Computed values

According to PET-OMat-S (machine-learned potential), a titanium dopant on a bismuth site (site 2 of 2) in CuBi₄Te₇ in P3̄m1 (substitution level 1/12) (remark: doubtful: it includes the strain energy of another functional's geometry) has a substitution energy of -0.88 eV.
According to N12, La₂Sc₂Ge₂N(100) in I4/mmm (10.9 Å thick film) (remark: doubtful: it includes the strain energy of another functional's geometry) has a surface energy of 1.41 J/m².
At the OFR2 level, Cr₂Co₃Ni₃S₈ in F222 (remark: doubtful: it includes the strain energy of another functional's geometry) shows an energy of formation of -0.56 eV per atom.
According to PBEsol, CsPrS₂(112̄0) in R3̄m (8.4 Å thick film) (remark: doubtful) has a density of states within about 0.2 eV of the Fermi level of 1.672 states/eV per atom.
According to MACE-MPA-0+D3(BJ) (machine-learned potential), ScBiSb2Se6 in Cm has a volume of 26.2 Å³ per atom.
According to r²SCAN+D3(BJ)-ATM, a sulfur dopant on an arsenic site in Ba₂Ca₂As₂O in I4/mmm (substitution level 1/10) has a theoretical widest gap near the Fermi level of 0.836 eV and a theoretical gap between filled and empty levels of 0.000 eV.
At the MS-B86bl level, Cs₃CoH₆(110) in Fm3̄m (12.4 Å thick film) (remark: doubtful: it includes the strain energy of another functional's geometry) shows a surface energy of 0.20 J/m².
At the PBEsol+DMFT level, a calcium dopant on a magnesium site in MgMnSn in P4/nmm (substitution level 1/8) shows a largest lasting moment of a d shell in the paramagnet of 3.518 μB and a largest instantaneous moment of a d shell of 3.656 μB.
According to HSE06, Zr₅Ge₃ in P6₃/mcm has a density of states within about 0.4 eV of the Fermi level of 0.380 states/eV per atom.
At the PET-OMat-S (machine-learned potential) level, a neutral Ir-on-Hf antisite in Hf4FeIr3 in I4/mmm (32-atom cell, from the pure elements) shows a defect formation energy of 1.52 eV.
According to PBEsol, a neutral zirconium vacancy (next to 8 Fe and 6 Zr) in Zr₃Fe₂Rh in P4/mmm (24 atoms per supercell, pure elements as reference) has a defect formation energy of 3.53 eV.
According to r²SCAN+D3(BJ), MgIr₈(110) in I4/mmm (11.5 Å thick film) has a theoretical band gap of 0.00 eV.
According to r2SCAN, the (110) surface of Sr4Cu2Al3 in C2/m (7.8 Å film) has a theoretical band gap of 0.00 eV.
At the r2SCAN level, Rh₃Sn in Fmmm shows a density of states within about 0.4 eV of the Fermi level of 1.047 states/eV per atom, a shear modulus (Hill average) of 86.42 GPa, a Young's modulus (Hill average) of 229.8 GPa, a Poisson's ratio (Hill average) of 0.329, a longitudinal speed of sound in a polycrystal of 5.375 km/s and a transverse speed of sound in a polycrystal of 2.712 km/s.
At the HSE06 level, a zinc dopant on a bismuth site (site 2 of 2) in Sr₂Bi₂O₅ in P2₁/m (substitution level 1/8) shows a substitution energy of 1.49 eV.
According to PBEsol, a neutral gold-on-yttrium antisite defect in Y₃AuAl₃Si₂ in P31m (54 atoms per supercell, pure elements as reference) has a defect formation energy of 2.04 eV.